Calculated properties

| compound | system | functional | mean length of the stretching bonds [Å] |
|---|---|---|---|
| (101) surface of α-cristobalite SiO2 with 4.9 Q³ silanols/nm² | band of the O-H stretch of weakly hydrogen-bonded OH bonded to Si (the lower in wavenumber of 2 such; 2 modes per cell) at the reacting site before the step O-H* + HfBr4 → O-HfBr3* + HBr, 1.6 nm² cell | rev-vdW-DF2 | 0.981 |